r2SCAN+D3(BJ)-ATM gives a neutral titanium interstitial in TiTe (titanium monotelluride) (space group P4/nmm, #129) (32-atom simulation cell) a density of states within about 0.4 eV of the Fermi level of 0.773 states/eV per atom. BEEF-vdW gives an antimony-on-magnesium substitution in MgV2O4 (space group Imma, #74) (1-in-4 replacement) a density of states within about 0.4 eV of the Fermi level of 0.385 states/eV per atom, a spin polarisation near the Fermi level of 98.48 %, a net spin moment of the cell of 17 μB and a largest spin moment on one atom of 2.136 μB. SOGGA11 predicts that a neutral La vacancy in LaYGa2 (space group P4/mmm) (32-atom cell) has a density of states within about 0.4 eV of the Fermi level of 0.593 states/eV per atom. HSE12 predicts that a scandium-on-titanium substitution in MoSi2-type Ti2Pd (space group I4/mmm, #139) (1-in-18 replacement) has a density of states within about 0.4 eV of the Fermi level of 0.474 states/eV per atom. LDA gives a neutral Ti-on-Co antisite in Ti3Co2Al3 (space group P-62m) (24-atom cell) a density of states within about 0.4 eV of the Fermi level of 0.807 states/eV per atom. PBEsol gives Ca3Ag2Zn (space group P4/mmm, #123) a density of states within about 0.4 eV of the Fermi level of 0.682 states/eV per atom. optPBE-vdW gives a neutral oxygen interstitial in Mo2Rh5Co (space group Amm2, #38) (32-atom simulation cell) a density of states within about 0.4 eV of the Fermi level of 0.862 states/eV per atom, a spin polarisation near the Fermi level of 0.39 %, a net spin moment of the cell of 2.845 μB and a largest spin moment on one atom of 0.749 μB. mBEEF predicts that a neutral selenium vacancy defect in PdSe (palladium(II) selenide) (space group R3m, #160) (30-atom simulation cell) has a density of states within about 0.4 eV of the Fermi level of 0.467 states/eV per atom.